When a neutral antimony vacancy (next to 1 Co and 3 Fe) in Ti$_2$FeCoSb$_2$ (R3m) (24-atom cell) is calculated with PBEsol+DMFT, the largest local d moment surviving at long times in the paramagnet is 1.194 μ_B and the max. instantaneous d moment is 2.050 μ_B. We ran PBEsol+DMFT on the (110) surface of Ti3Se4 (C2/m) (6.7 Å film) and found that its largest local d moment surviving at long times in the paramagnet is 0.494 μ_B and its max. instantaneous d moment is 1.627 μ_B. When the (10$\bar{1}$1) surface of Ir$_3$Co$_2$ (R$\bar{3}$m) (6.9 Å film) is calculated with PBEsol+DMFT, the largest local d moment surviving at long times in the paramagnet is 1.214 μ_B, the max. instantaneous d moment is 1.774 μ_B and the quasiparticle mass renormalisation is 2.070. We ran PBEsol+DMFT on FeCo$_3$Al$_2$ (P4/mmm) and found that its largest local d moment surviving at long times in the paramagnet is 2.552 μ_B and its max. instantaneous d moment is 2.768 μ_B. When nitrogen incorporated on the oxygen sublattice (3-fold site) in MgNi$_4$O$_8$ (R$\bar{3}$m) (1 in 16) is calculated with PBEsol+DMFT (remark: not the ground state), the largest local d moment surviving at long times in the paramagnet is 1.813 μ_B and the max. instantaneous d moment is 1.869 μ_B. We ran PBEsol+DMFT on arsenic incorporated on the selenium sublattice (site 4 of 4) in VMo$_2$NbSe$_8$ (P$\bar{6}$m2) (1 in 24) and found that its largest local d moment surviving at long times in the paramagnet is 0.653 μ_B and its max. instantaneous d moment is 1.910 μ_B. We ran PBEsol+DMFT on antimony incorporated on the silicon sublattice (next to 3 Co and 1 Ni) in Hf$_2$CoNiSi$_2$ (R3m) (1 in 8) and found that its largest local d moment surviving at long times in the paramagnet is 0.322 μ_B and its max. instantaneous d moment is 1.383 μ_B. We ran PBEsol+DMFT on a neutral yttrium vacancy in YVOSe$_2$ (C2/m) (30-atom cell) and found that its largest local d moment surviving at long times in the paramagnet is 1.953 μ_B and its max. instantaneous d moment is 2.393 μ_B.